HISS run on Fe₃Al (triiron aluminide) [Fm3̄m], -3.6% strain along the [111] axis, no transverse cell relaxation (remark: doubtful: the cells may be in different spin or electronic states, so their differences needn't come from the stated change) finished: density of states within about 0.2 eV of the Fermi level = 0.327 states/eV per atom, spin polarisation near the Fermi level = -31.52 %, largest spin moment on one atom = 2.993 μB, energy relative to the unstrained cell = -52.16 meV/atom, uniaxial stress, positive in tension = -7.029 GPa; vs expt.: unstrained Fe3Al (D03, Fm-3m): ordered moment = 1.46 μB (for Fe, Fe1 site)
r²SCAN run on BaNiSe3 [P63/mmc] finished: density of states within about 0.2 eV of the Fermi level = 0.638 states/eV per atom
mBEEF run on MnP-type WP [Pnma] finished: density of states within about 0.2 eV of the Fermi level = 0.355 states/eV per atom
vdW-DF-cx run on CdCoF₅ [Immm], under +2.4% shear between [010] and [001] finished: density of states within about 0.2 eV of the Fermi level = 0.754 states/eV per atom, spin polarisation near the Fermi level = -74.37 %, largest spin moment on one atom = 2.770 μB
PBEsol run on Al₂Ca [R3̄m] finished: density of states within about 0.2 eV of the Fermi level = 0.499 states/eV per atom
r²SCAN+rVV10 run on Y2Ni4AlGe3 [P-4m2] finished: density of states within about 0.2 eV of the Fermi level = 0.583 states/eV per atom
PBEsol run on Fe₅Ga₄Mn [P4/mmm], under +3.38% shear between [100] and [001] finished: density of states within about 0.2 eV of the Fermi level = 1.163 states/eV per atom, spin polarisation near the Fermi level = -21.45 %, largest spin moment on one atom = 1.996 μB, energy relative to the unstrained cell = 5.835 meV/atom, shear stress = 4.753 GPa
r²SCAN+rVV10 run on Ni₂TiZn₃ [P4/mmm] finished: density of states within about 0.2 eV of the Fermi level = 0.666 states/eV per atom
optB88-vdW run on MnPtRh2 [P4/mmm], at 2.5 GPa finished: density of states within about 0.2 eV of the Fermi level = 1.305 states/eV per atom, mean Fermi velocity = 3.138 10⁵ m/s, spin polarisation near the Fermi level = 52.92 %, largest spin moment on one atom = 3.146 μB
PBEsol run on GeSi₄Sn₃ [P3m1], -1.6% equibiaxial strain in (0001) finished: density of states within about 0.2 eV of the Fermi level = 0.039 states/eV per atom, energy relative to the unstrained cell = 6.462 meV/atom, mean in-plane stress, positive in tension = -2.517 GPa
TASK run on AsAu₃S₃Te [R3m], cell parameters taken from Ag₃AsS₃Te finished: density of states within about 0.2 eV of the Fermi level = 0.164 states/eV per atom
WC run on V3Ag2 [I4/mmm], on the lattice of Ti3Ag2 finished: density of states within about 0.2 eV of the Fermi level = 0.979 states/eV per atom